First-principles data

With r²SCAN, we obtain for Bi2CoIrSe2(001) surface (P2_12_12_1) a r²SCAN adsorption energy E_ads of molecularly adsorbed H2 of -0.49 eV.
With r²SCAN, we obtain for rock-salt scandium monosulfide(100) surface a r²SCAN adsorption energy E_ads of molecularly adsorbed H2 of -0.12 eV.
Calculations on Ta2SbSe2(100) surface (P2_1/m) with r²SCAN yield a r²SCAN adsorption energy E_ads of molecularly adsorbed H2 of -0.34 eV.
With r²SCAN, we obtain for Y7ScO12(11-1) surface (C2/c) a r²SCAN adsorption energy E_ads of molecularly adsorbed H2 of -0.13 eV.